PET-MAD-S 1.6 (machine-learned potential) predicts that cubic trihafnium tetranitride (+1.5% [110] uniaxial strain) has a lowest optical phonon at the zone centre (negative if imaginary) of 82.09 cm⁻¹.
PBEsol0 gives ordered Sc₀.₅Ga₀.₅N in R3m, No. 160 a calculated band gap of 3.93 eV.
r2SCAN+D4 gives Ba2NF in R-3m (+2.4% biaxial strain in the (0001) plane) (remark: doubtful) a mean electronic relative permittivity of 4.875 and a long-wavelength refractive index (mean over directions) of 2.208.
LDA predicts that BeZnCdS₂Se in P2₁, No. 4 has a volume of 19.3 Å³/atom.
HSE gives HfIn2Ga in I-4m2 (on the lattice of HfIn2Al) a density of states within about 0.2 eV of the Fermi level of 0.266 states/eV per atom and a mean Fermi velocity of 8.602 10⁵ m/s.
GGA-PBEsol gives Ba2GaO3Br in P4/nmm a bulk modulus of 42 GPa.
N12 predicts that Ag2CdVTe4 in I-42m (-1% uniaxial strain along [001]) has a calculated band gap of 0.00 eV.
SCAN+rVV10 predicts that barium fluorotitanate in Fm-3m, No. 225 has a calculated band gap of 5.56 eV.
HSE predicts that rocksalt titanium(III) nitride in Fm-3m, No. 225 (shear strain of +2.4% between the [001] and [110] directions) has a density of states within about 0.2 eV of the Fermi level of 0.328 states/eV per atom and a mean Fermi velocity of 9.042 10⁵ m/s.
HSE predicts that Rb₃AsSe₄ in I-43m, No. 217 has a calculated smallest direct gap of 2.513 eV.
HSE06+BSE gives dibarium germanate in I4/mmm, No. 139 (using the Ba₂SnO₄ cell parameters) a refractive index at 589 nm with excitons of 2.143. Experimentally, unstrained Ba2GeO4 (orthorhombic, Pnma) has a refractive index of 1.83 (at 589 nm, least principal value).
MACE-MPA-0 (machine-learned potential) predicts that TaRu₂Al₃ in P4mm, No. 99 has an elastic constant C44 of 111.5 GPa, a Poisson's ratio (Hill average) of 0.281, a longitudinal speed of sound in a polycrystal of 6.074 km/s, a transverse speed of sound in a polycrystal of 3.350 km/s and an elastic Debye temperature of 454.3 K.